{"formula": "the reaction cyclo[C(CH2CH3)(O)CHCCHCHCH]* → CH3CH2C(O)CHCCHCHCH* on Ru(0001)", "xc": "RPBE//rev-vdW-DF2", "remark": "not checked against measurements", "energy change of the surface reaction, each species adsorbed on its own [eV]": -0.54}